ωB97M-V//r²SCAN+rVV10 predicts that the reaction Al* + 3 F* + 3 CH4(g) → Al vacancy + Al(CH3)3(g) + 3 HF(g) at a top Al atom (originally bonded to 6 F) on six-coordinate site of α-AlF3(01-12) (lateral cell area of 1.92 nm²) (remark: r2SCAN+rVV10 missed its lab check on which materials etch) has a total reaction energy per atom removed of 11.31 eV.
r²SCAN gives off-center Cl on Al's site in Al6Re (Cmcm) (the 8f Al site) (remark: only metastable, as the same atoms are lower as a pair) a ΔV_rel, 224-site supercell of 6.7 Å3, a shortest defect–Re distance of 2.44 Å and an off-centre displacement of the Cl defect atom from its site of 0.71 Å.
r²SCAN on HSE06 geometries gives Ti on Mg's site next to a vacancy of O in MgO (Fm-3m) (charge +1, spin 1/2, about C2v symmetry, nucleus: O with 1 Ti at 2.10 Å and 5 Mg at 2.11 to 2.13 Å, 2.1 Å from the atom with the most spin, mean of 2 alike) (remark: in a test radical the isotropic part was over 25% off the all-electron value) a ¹⁷O isotropic hyperfine coupling constant of -8.26 MHz and an anisotropic ¹⁷O hyperfine coupling constant b (A∥ = a + 2b) of -5.67 MHz.
G0W0@ωB97X-D3(BJ)//ωB97X-D3(BJ) predicts that gaseous Ni(CO) (name: carbonylnickel) (remark: not checked against measurements) has an IE of occupied level 1, numbered from the top with degenerate levels merged of 7.4 eV, an IE of occupied level 2, numbered from the top with degenerate levels merged of 7.5 eV, an IE of occupied level 3, numbered from the top with degenerate levels merged of 8.1 eV, an IE of occupied level 4, numbered from the top with degenerate levels merged of 15.0 eV, an IE of occupied level 5, numbered from the top with degenerate levels merged of 15.3 eV and an IE of occupied level 6, numbered from the top with degenerate levels merged of 18.5 eV.
r²SCAN+rVV10 predicts that the reaction O-SiH2I* + H2O2 → O-SiHI(OH)* + H2O (oxidant's insertion; following O-H* + SiH2I2 → O-SiH2I* + HI; the grafted Si is bonded to one O of the surface) on α-cristobalite SiO2(101) at a hydroxyl coverage of 4.9 nm⁻² (one OH per silanol Si) (periodic cell with a 1.63 nm² cross section) (remark: not checked against measurements) has an initial-state adsorption energy ΔE_ads (negative if energetically favourable) of -0.72 eV.
r²SCAN+rVV10 gives a surface Ta atom (bonded to 5 N, and to Co of the adsorbate; 0.6 Å below the adsorbate-free surface's top heavy atom; one of 2 alike) beside intact adsorbed CoCp2 on distorted cubic TaN(100) without adsorbates (θ = 0.65 nm⁻²) (remark: the thin slab distorts; the surface is metastable, as it has a lower form; partly dissociated, with a bond stretched by over 18%) a d_min(Ta–N) of 2.16 Å, a largest bonded Ta–N distance of 2.30 Å and a d(Ta–Co_ads) of 2.51 Å.
r²SCAN predicts that an O atom (bonded to 1 In, 1 Ga and 2 Zn at 1.87 to 2.16 Å) in amorphous In-Ga-Zn-O (In:Ga:Zn = 1:1:4) (pristine, quenched model 5) (remark: such values missed their lab check; a learned potential made the glass) has a ¹⁷O quadrupole coupling constant (C_Q) of -2.41 MHz and a η_Q of 0.72.
HSE06 (partly with r²SCAN force constants) + T-matrix and Boltzmann transport gives a substitutional barium impurity at the indium site in ZnInGaO4 (No. 160) (ordered model, q = -1, n_def = 1×10²⁰ cm⁻³, without phonon-carrier scattering) (remark: the same calculation in r2SCAN missed its lab check on dopants that give free carriers; the defect's scattering is probably a little low; the real, disordered material conducts heat much less well) an average phonon-defect scattering rate at 0.5 THz of 0.015 ns⁻¹, an average phonon-defect scattering rate at 1 THz of 0.43 ns⁻¹, an average phonon-defect scattering rate at 1.5 THz of 4.8 ns⁻¹, an average phonon-defect scattering rate at 2 THz of 5.7 ns⁻¹, an average phonon-defect scattering rate at 3 THz of 41 ns⁻¹ and an average phonon-defect scattering rate at 4 THz of 56 ns⁻¹.
r²SCAN+rVV10 gives AsH3 adsorbate on bixbyite In2O3(111) bearing 3.4 bridging F per nm² from fluorination (non-dissociative adsorption, θ = 0.56 nm⁻²) a deformation energy of the substrate of 0.09 eV, an E_def(adsorbate) of 0.07 eV, an interaction energy between the deformed adsorbate and the deformed surface of -0.89 eV, a change in nonlocal dispersion energy on adsorption of -0.20 eV, an adsorption ΔZPE of 0.07 eV and a highest harmonic vibrational frequency of the adsorbate of 2289 cm-1.
r²SCAN gives self-trapped holes (a peroxide at charge +2) in amorphous In-Ga oxide (In:Ga = 1:5) (remark: a learned potential made the glass; not checked against measurements, and a related check on crystals missed) a s.d. of the (+2/0) transition energy level across sites at the valence band maximum (VBM) of 0.16 eV and a standard deviation among valence-band-edge sites of the +2/0 charge-state transition level referenced to the valence band maximum of 0.12 eV.
r²SCAN predicts that an H-occupied O vacancy in amorphous In-Sc oxide with In:Sc = 5:1 (defect charge -1, H lying 2.63 Å from the closest O and bound to In at 1.97 and 2.21 Å and to Sc at 2.37 Å) (remark: a learned potential made the glass; this method's wavenumbers just missed their lab check) has a highest H vibrational frequency in the harmonic approximation of 1132 cm-1 and a Bader charge of H of -0.57 e.
r²SCAN predicts that an O atom (bonded to 2 In and 1 Ga; 3.88 Å from the defect) at interstitial H (charge -1; as a hydroxyl; nearest metals In at 2.6 Å, Zn at 2.8 Å, In at 2.8 Å, In at 2.9 Å and In at 3.0 Å) in amorphous In-Ga-Zn oxide (In:Ga:Zn = 3:1:1) (remark: not checked against measurements; a learned potential made the glass; it may ionize in a larger cell; metals trap two of the electrons, and in HSE06 such forms are almost never as stable as charge +1; includes a lasting rearrangement of the glass; without the cell's charged background, about 0.2 eV higher per unit of positive charge; with the core hole its sign may differ) has an initial-state oxygen 1s core-electron binding energy minus its mean value in the film without defects of -0.36 eV and an initial-state ΔBE(O 1s) vs. the same atom without the defect of -0.08 eV.
PBEsol predicts that the band of the O-H stretch of hydrogen-bonded OH bonded to two Hf (3 modes per cell) at the reacting site before the step N-H* + HfCl4 → N-HfCl3* + HCl on aminated monoclinic HfO2(001), with 3.8 bridging NH2 and 3.8 bridging OH per nm² (1.1 nm² cell) (remark: not checked against measurements) has an infrared intensity per cell for polarization perpendicular to the surface of 3.7 km/mol.
PBEsol on r²SCAN+rVV10 geometries predicts that anatase TiO2 co-doped with 1 Lu substituting for Ti and 1 interstitial H per 16 formula units (most favorable arrangement found, cell and ions relaxed, space group Pm, axes referred to ideal anatase, a ≤ b) (remark: not checked against measurements) has a site-averaged aa component of the Ti Born effective charge tensor of 6.42 e, an average Z*_bb(Ti) of 6.27 e, an average Born effective charge of Ti along the c axis of 5.58 e, a site-averaged aa component of the Lu Born effective charge tensor of 4.40 e, an average Z*_bb(Lu) of 3.92 e and an average Born effective charge of Lu along the c axis of 4.11 e.
DD-PBE0 on HSE06 geometries gives a defect pair of a substitutional titanium impurity at the silicon site and a substitutional phosphorus impurity at the silicon site in β-Si3N4 (charge 0, spin 1/2, about C1 symmetry, nucleus: Si with 4 N at 1.67 to 1.74 Å, 2.98 Å from the atom with the most spin) (remark: the isotropic part lacks core polarization) an isotropic HFCC of ²⁹Si of -21.3 MHz and an A_dip(²⁹Si) (A∥ = A_iso + 2A_dip) of -1.55 MHz.
r²SCAN+rVV10 on rev-vdW-DF2 geometries gives an ordered monolayer of the alkyne C20H38 (C-H* + R-C≡CH → C-CH=CHR*, R = octadecyl) on diamond(111) with complete H termination of the top C atoms, one H each (surface density 4.56 molecules per nm², 1 in each cell) (remark: not checked against measurements) an average reaction energy per adsorbate (uncoated surface and gas as reference, negative = favourable) of -2.77 eV.